## monoclinic Al4AsPSb2 (space group C2)
HSE06 hybrid DFT results
electron effective mass: 0.31 m_0